crystal, symmetry, system, theory, remark, result
"Si0.5Ge0.5(100)-(2×1), with one H on each dimer atom, after replacing 4.9 H per nm² by I", -, 1.23 nm² cell, rev-vdW-DF2//r²SCAN+rVV10, one random arrangement of the alloy; r2SCAN+rVV10 missed its lab check on level shifts, ΔE_vac vs. the unmodified surface (referenced to the potential deep in the slab) 0.67 eV
gaseous Fe(C2H4)(CO)3, -, name: tricarbonyl(ethylene)iron, ωB97M-V//ωB97X-D3(BJ), -, Fe 3d contribution to the orbital occupied by the extra electron at the optimized anion geometry 65 %; C 2p contribution to the orbital occupied by the extra electron at the optimized anion geometry 13 %; C 2s contribution to the orbital occupied by the extra electron at the optimized anion geometry 9 %; O 2p contribution to the orbital occupied by the extra electron at the optimized anion geometry 6 %; weight of the relaxed anion's excess-electron orbital outside the span of the occupied free-atom shells 5 %; r.m.s. radius of the attached electron's orbital in the geometry-optimised anion 1.4 angstrom
Gd-doped wurtzite GaN with Gd on 33.3% of cation sites, -, "σ = 0, single SQS configuration, Ga32Gd16N48", r2SCAN, the same calculation in r2SCAN+rVV10 missed its lab check, "basal-plane high-frequency permittivity ε_∞,11, 3 ∥ c 6.23; extraordinary component of the high-frequency dielectric tensor, E ∥ c 6.26"
alpha-GaN, -, "nearest-neighbor O(N)–H(i) pair, charge 0, atom: N with 4 Ga at 1.92 to 1.96 Å, 2.4 Å from the defect", r²SCAN ΔSCF, such values missed their lab check, ΔBE(N 1s) vs. defect-free bulk -0.28 eV; initial-state contribution to the N 1s core-level shift relative to the perfect crystal -0.26 eV; final-state term of the N 1s CLS (referenced to the defect-free bulk) -0.02 eV
second transition state in the aqueous cleavage of the Si-O bond of SiF3-OSO2OH (a cluster model of SiO2 in sulfuric acid) by HF2⁻, -, "3 further explicit waters, etchant at 1 mol/L, associative path; at this point: Si-O forms", ωB97M-V/SMD//B3LYP-D4, -, WBI(Si–O_leaving) 0.59; net atomic charge of the silicon centre from intrinsic atomic orbitals 2.04 e; IAO-derived partial atomic charge on the O being displaced -0.95 e; forming-bond Si–O Wiberg index 0.07
surface reaction HCOOH_ads → HCO_ads + OH_ads on Mo(110) with a Br precoverage of 5.3 × 10¹⁴ atoms/cm², -, slab area 1.12 × 10⁻¹⁴ cm² per cell, RPBE//rev-vdW-DF2, "the layer rearranges into a higher form than its reference, and a lower one may exist; the reactant is unbound in this method, so this means little", activation energy from the adsorbed reactant 0.30 eV
SiMe3(OMe) adsorbed on bare RuAl(110), -, "coverage 1.00 per nm², reacted: split into SiC3H9O (on Al and Ru) and CH3 (on Al and Ru), 1 C-O bond opened", vdW-DF2, the same calculation in r2SCAN+rVV10 missed its lab check; other products may be lower, adsorption energy of the reacted state relative to the gas-phase molecule (negative if exothermic) -1.55 eV
amorphous silicon oxycarbide with 9% C and no H (modelled as Si42C10O64), -, "one NH3 molecule, at one cell's bottleneck, in a ring of 9 Si, 2 C and 7 O atoms, centred 1.71 Å from the nearest atom of the undisturbed glass, closest contact N to Si 1.90 Å, at the transition state", r²SCAN+rVV10, "the glass is a bond-switching model; for the intact gas, which may also react with the glass", 7th highest harmonic frequency of the guest (host atoms fixed) 950 cm-1; 8th highest harmonic frequency of the guest (host atoms fixed) 790 cm-1; 9th highest harmonic frequency of the guest (host atoms fixed) 550 cm-1; 10th highest harmonic frequency of the guest (host atoms fixed) 390 cm-1; 11th highest harmonic frequency of the guest (host atoms fixed) 290 cm-1
gaseous [TiBr4]2, -, -, PBE0-D3(BJ), -, Ti-L bond length (L bound through Br) 2.310 angstrom; central Ti atomic charge from intrinsic atomic orbitals 1.04 e; q(Ti) of the central atom from Bader analysis 1.91 e; internuclear distance between the central atoms 5.033 angstrom
FSG (SiOF) with 7 at.% F (modeled as Si36F8O68), -, "reaction Si-F + H2 → Si-H + HF of one molecule with one Si-F bond, one 1.59 Å bond selected for low TS energy, d(Si–F) = 1.59 Å and d(Si–O) = 1.60, 1.60, 1.62 Å at the attacked Si, leaving F bonded to 1 Si", r²SCAN+rVV10, the glass is a bond-switching model, "ΔE_ZPE (free gas + empty glass → pre-reactive complex) 0.03 eV; ZPE correction to the barrier measured from the separated reactants (free gas and empty glass) 0.13 eV; ZPVE correction to the reaction energy (free molecule and guest-free glass as reactants, by-product released to the gas phase) 0.15 eV"
wurtzite AlN, -, "Na(Al) defect, growth conditions chosen to minimise the dopant's formation energy, chemical potentials of 0 eV (Na) and -2.23 eV (Al) referenced to the elements", r²SCAN with HSE06 band edges + a polaron self-interaction correction, not converged with the cell's size; not checked against measurements, formation energy E_f of the defect with charge -1 for a Fermi level at the top of the valence band 6.66 eV
Σ3 (111)[1-10] symmetric tilt grain boundary in L12 Al3Sc, -, -, RPBE, not checked against measurements; sensitive to the k-points, excess energy of the grain boundary per unit area 0.059 J/m2
CHCHCHCCH* fragmentation step giving CHCHCCH* + CH* on a θ-CuAl2(001) slab terminated by Al, -, -, harmonic transition-state theory on optB88-vdW//rev-vdW-DF2, the same calculation in rev-vdW-DF2 missed its lab check on barriers, "log10 k_f(200 °C) in s⁻¹ 0.6; log10 k_f(300 °C) in s⁻¹ 2.7; log10 k_f(400 °C) in s⁻¹ 4.3; log10 of the reverse rate constant in s⁻¹ at 300 °C, per site at unit coverages 2.1"
"CHC(ads) layer on HfSi(210) (Si-term., b < c < a)", -, slab area 1.07 × 10⁻¹⁴ cm² per cell, optB88-vdW//rev-vdW-DF2, not checked against measurements, "integral formation energy per adsorbate at 6.5 nm⁻², CH4(g)/H2(g) references 3.15 eV; integral formation energy per adsorbate at 7.5 nm⁻², CH4(g)/H2(g) references 3.23 eV; integral formation energy per adsorbate at 8.4 nm⁻², CH4(g)/H2(g) references 3.40 eV"
clean Pt(111), -, "one impact of a neutral 4 eV Xe atom, angle to normal: 45°, impact parameters: 0.94 Å and 1.90 Å (two top-layer Pt atoms), slab temperature: 0 K, time: at max. force on projectile", r²SCAN+rVV10 on r²SCAN geometries, "not checked against measurements; one trajectory, not a mean", "potential energy U, with U = 0 for the slab at rest and the projectile infinitely far away 0.84 eV"
a-SiO2 with a surface OH coverage of 4.1 per nm², -, "reaction O-H* + RuO4 → O-RuO3(OH)* at a full inhibitor layer of CF3COOH (bound by CF3COOH + OH* → C2O2F3* + H2O; 3.4 per nm²), less one molecule per cell,, 1.45 nm² surface unit cell, gas-phase pressure of 10 Pa", transition-state theory on HSE06-D3(BJ)//r²SCAN+rVV10, not checked against measurements; one patch of a glass that a learned potential made; the slab has a lower form; with estimated vibrations, "k_B T² d ln k/dT for the reaction from the adsorbed state at 250 °C 1.29 eV; log10(k/s⁻¹) from the adsorbed state at 250 °C -1.3; log10 of the reverse rate constant in s⁻¹ at 250 °C 11.5; log10(r_fwd / s⁻¹) per site at 250 °C, reverse reaction neglected -8.6"
regular Hf–O bond near the interface between amorphous InGa3Zn2O8 and amorphous HfO2 on top of it, -, "3.0 Å into the amorphous HfO2 from interface 1, total charge 0, reaction: Hf-O + H2O → Hf-OH + H-O", HSE06 + transition-state theory with a kT/h prefactor, one path at one site in one model; a route with other bond changes is lower; an end point may not be fully relaxed; may include a change elsewhere in the stack; the products have a lower arrangement; not checked against measurements, log10 of the ZPE-corrected reverse rate constant in s⁻¹ at 125 °C 3.8; log10 of the ZPE-corrected reverse rate constant in s⁻¹ at 400 °C 7.8
non-crystalline Ga-Zn oxide of metal composition Ga:Zn = 1:5, -, "Zn atom (with a share of the trapped electrons; neighbours O at 1.94, 2.00 and 2.16 Å; nearest metal Zn at 2.54 Å; 3.7 Å from the defect) at interstitial H (charge -1; as a hydroxyl; nearest metals Zn at 2.4 Å, Zn at 2.4 Å, Zn at 2.6 Å, Zn at 2.6 Å and Zn at 3.3 Å)", HSE06 ΔSCF on r²SCAN geometries, "not checked against measurements; a learned potential made the glass; it may ionize in a larger cell; metals trap two of the electrons, and in HSE06 such forms are almost never as stable as charge +1; includes a lasting rearrangement of the glass; without the cell's charged background, about 0.2 eV higher per unit of positive charge", ΔBE(Zn 2p) relative to the Zn mean in the defect-free film -0.19 eV
amorphous indium gallium zinc oxide with an atomic ratio of In:Ga:Zn = 2:1:1, -, "Zn atom (neighbours O at 1.90, 1.91 and 2.02 Å; H at 1.70 Å; nearest metal In at 2.97 Å; 1.7 Å from the defect) at an O vacancy holding one H (charge +1; as H on metal; the missing O was bonded to 3 In and 1 Zn; nearest metals Zn at 1.9 Å, In at 2.2 Å, In at 2.4 Å, In at 2.6 Å and In at 3.5 Å)", HSE06 on r²SCAN geometries, such values missed their lab check; a learned potential made the glass, ⁶⁷Zn quadrupolar coupling constant C_Q 19.6 MHz; EFG asymmetry parameter η 0.24
"conversion of surface-bound cyclo[C(CHCH2)CHCHCHCH] to cyclo[C(CHCH)CHCHCHCH] by O adatoms, with OH* as co-product, on Ir(211)", -, -, r²SCAN+rVV10//rev-vdW-DF2, not checked against measurements, reaction energy at infinite separation of the adsorbed species 0.30 eV
"RuO4 + NH3 → RuO3(NH2)(OH) (addition, gas phase)", -, -, r²SCAN-D4//ωB97X-D3(BJ), "not checked against measurements; a species has a lower, rearranged form", enthalpy of reaction at 298 K 89.2 kJ mol⁻¹
low-k organosilicate glass (SiCOH) with a 2:3 CH3:Si ratio (Si27C18O45H54 supercell), -, one Xe atom, transition-state theory on r²SCAN on r²SCAN+rVV10 geometries, "not checked against measurements; the glass is a bond-switching model; uncertain by an order of magnitude or more; a real film may be far more permeable; in some cells the top is approximate, as no saddle converged, or one of the path's saddles is unconfirmed, so the barrier may be too low, or a lower path may be missing", "base-10 logarithm of the dilute-gas permeability P in mol/(m s Pa) at 25 °C, median across 5 cells -27.0; base-10 logarithm of the dilute-gas permeability P in mol/(m s Pa) at 200 °C, median across 5 cells -22.2; base-10 logarithm of the dilute-gas permeability P in mol/(m s Pa) at 400 °C, median across 5 cells -19.7"
homogeneous gas-phase protolytic reaction between ZrCl4 and N2H4 producing Zr(NH2NH)Cl3 and HCl, -, -, CCSD(T)//ωB97X-D3(BJ), the same calculation in ωB97M-V missed its lab check on transition metals' reaction enthalpies, enthalpy of reaction at 298 K 11.2 kJ mol⁻¹
"Ti(OiPr)4 adsorbed on hydroxylated anatase TiO2(001), with 4.7 terminal OH per nm²", -, "undissociated, 0.39 molecules/nm²", r²SCAN+rVV10, the real surface's reconstruction is left out, deformation energy of the substrate 1.62 eV; deformation energy of the adsorbate 1.15 eV; E_int between the deformed adsorbate and surface -4.67 eV; nonlocal dispersion component of E_ads -1.05 eV
low-density amorphous InGaZnO4 (5.24 g/cm³), -, "O atom (bonded to 1 Ga and 3 Zn; 3.66 Å from the defect) at interstitial H (charge -1; as H on metal; nearest metals Zn at 1.6 Å, Zn at 1.7 Å, Ga at 3.0 Å, In at 3.1 Å and Zn at 3.1 Å)", HSE06 on r²SCAN geometries, such values missed their lab check; a learned potential made the glass; usually not the lowest form at this charge; includes a lasting rearrangement of the glass, electric quadrupole coupling constant C_Q of the O-17 nucleus -1.93 MHz
MgO, Fm-3m, "Pt on Mg's site, neutral, 2 unpaired electrons, 1e20 defects/cm³", HSE06 (partly with r²SCAN force constants) + T-matrix and Boltzmann transport, the same calculation in r2SCAN missed its lab check; leaves out scattering by the defect's spin or reorientation, LTC at 300 K with a 20 nm boundary MFP 17.0 W m⁻¹ K⁻¹; LTC at 300 K with a 100 nm boundary MFP 25.5 W m⁻¹ K⁻¹; LTC at 300 K with a 1000 nm boundary MFP 31.8 W m⁻¹ K⁻¹
gas-phase reaction e + TiH4 → TiH3 + H⁺ + 2e, -, -, PBE0-D3(BJ)//ωB97X-D3(BJ), not checked against measurements, 0 K thermochemical limit for the reaction 15.83 eV
BO* dissociation to B* + O* over the Si-terminated C54-TiSi2(111) slab, -, -, optB88-vdW//rev-vdW-DF2, not checked against measurements; the surface itself rearranges, reaction energy at infinite separation of the adsorbed species -0.36 eV
non-crystalline In-Zn oxide of metal composition In:Zn = 1:3, -, "Zn atom (bonded to 4 O at 1.98 to 2.15 Å), undefected host, quenched structure no. 1", HSE06 on r²SCAN geometries, such values missed their lab check; a learned potential made the glass, ⁶⁷Zn quadrupolar coupling constant C_Q 17.2 MHz
alpha-Al2O3, #167, "nearest-neighbor Va(O)–Va(O) pair, charge -1, spin 1/2, about Ci symmetry, nucleus: O with 4 Al at 1.84 to 1.99 Å, 3.97 Å from the atom with the most spin, mean of 2 alike", r²SCAN on HSE06 geometries, in a test radical the isotropic part was over 25% off the all-electron value, "isotropic ¹⁷O HFCC -45.3 MHz; oxygen-17 anisotropic hyperfine constant b, defined by A∥ = a + 2b -3.04 MHz"
gas-phase dissociative ionization e⁻ + AlH2(OEt) → AlH(OEt) + H⁺ + 2 e⁻, -, -, B2GP-PLYP-D3(BJ)//ωB97X-D3(BJ), not checked against measurements, 0 K thermochemical limit for the reaction 17.09 eV
a-Si3N4 with 4.3 NH2 sites/nm² and 4.3 NH sites/nm², -, "band of the antisymmetric N-H stretch of hydrogen-bonded NH2 bonded to Si (one mode per cell), computational cell 1.2 nm² in area", r²SCAN+rVV10, "one small patch, and a learned potential made the glass", average bond length for the stretching mode 1.007 angstrom; longitudinal Cartesian force constant between the bonded atoms 43.2 eV/Å²; H···N hydrogen-bond length 2.13 angstrom